DFT results

time-dependent LDA gives half-Heusler MgCuSb a main EELS peak energy (TDDFT) of 14.7 eV.